Computed values

According to rev-vdW-DF2, the band of the O-H stretch of hydrogen-bonded OH bonded to Si (one mode per cell) at the reacting site after the step O-HfCl3* + H2O2 → O-HfCl2(OOH)* + HCl (earlier: HfCl4 binds at O-H and loses Cl as HCl) on α-cristobalite SiO2(101) with 4.9 single silanols per nm² (1.6 nm² cell) (remark: the product may have lower forms) has a mean length of the bonds involved in the stretch of 0.987 Å. According to rev-vdW-DF2, the band of the symmetric N-H stretch of NH2 bonded to Si (one mode per cell) at the reacting site after the step N-H* + HfBr4 → N-HfBr3* + HBr on β-phase Si$_3$N$_4$ (0001) surface with areal densities of 6.0 NH$_2$/nm² and 6.0 NH/nm² (cell area 1.5 nm²) (remark: the product may have lower forms) has a mean length of the bonds involved in the stretch of 1.022 Å. At the rev-vdW-DF2 level, the band of the O-H stretch of OH bonded to Ga (one mode per cell) at the reacting site after the step O-SiH2(NEt2)* + H2O → O-SiH2(OH)* + HNEt2 (earlier: SiH2(NEt2)2 binds at O-H and loses NEt2 as HNEt2) on a-InGaZnO$_4$ (6.9 OH/nm²) (cell area 1.2 nm²) (remark: one small patch, and a learned potential made the glass; the product may have lower forms) shows a mean length of the bonds involved in the stretch of 0.973 Å. At the rev-vdW-DF2 level, the band of the O-H stretch of hydrogen-bonded OH bonded to two Al (the lower in wavenumber of 2 such; one mode per cell) at the reacting site after the step O-H* + Si(nPr)Cl3 → O-Si(nPr)Cl2* + HCl on hydroxylated (0001) surface of α-Al$_2$O$_3$ at a bridging OH coverage of 15.3 nm⁻² (cell area 1.4 nm²) (remark: the product may have lower forms) shows a mean length of the bonds involved in the stretch of 0.976 Å. At the rev-vdW-DF2 level, the band of the Si-H stretch of SiH bonded to three Si (2 modes per cell) beside the reacting site before the step SiH3Cl(g) → SiH3* + Cl* (at two bonded surface atoms (bare Si and bare Si)) on otherwise H-passivated (110) surface of Si (cell area 1.3 nm²) shows a mean length of the bonds involved in the stretch of 1.507 Å. At the r2SCAN+rVV10 level, the band of the antisymmetric Mo-O stretch of O bonded to Hf and Mo (the higher in wavenumber of 2 such; 2 modes per cell) at the reacting site after the step O-H* + O-MoO2Cl* → (O)2MoO2* + HCl (earlier: MoO2Cl2 binds at O-H and loses Cl as HCl) on hydroxylated m-HfO$_2$($\bar{1}$11) with 2.3 terminal and 2.3 bridging OH groups per nm² (cell area 1.3 nm²) (remark: other bonds also changed, which the equation doesn't show; the product may have lower forms) shows a mean length of the bonds involved in the stretch of 1.828 Å, a longitudinal Cartesian force constant between the bonded atoms of 24.7 eV/Å² and a participation of the named motion in the band of 61 %. According to r2SCAN+rVV10, the band of the O-H stretch of hydrogen-bonded OH bonded to three Ti (the lower in wavenumber of 2 such; one mode per cell) at the reacting site after the step O-H* + MoO2Cl2 → O-MoO2Cl* + HCl on TiN(111):O (full layer at next-N sites) with H on 1 in 3 O (cell area 0.9 nm²) (remark: an idealized termination; the product may have lower forms) has a mean length of the bonds involved in the stretch of 0.980 Å, a longitudinal Cartesian force constant between the bonded atoms of 40.3 eV/Å² and a hydrogen-bonding distance r(H···O) of 1.84 Å. At the r2SCAN+rVV10 level, the band of the symmetric C-H stretch of CH3 bonded to Al (one mode per cell) at the reacting site after the step AlMe3 → AlMe2* + Me* on bare Mo(110) (1.1 nm² cell) (remark: the product may have lower forms) shows a mean length of the bonds involved in the stretch of 1.095 Å and a longitudinal Cartesian force constant between the bonded atoms of 29.9 eV/Å².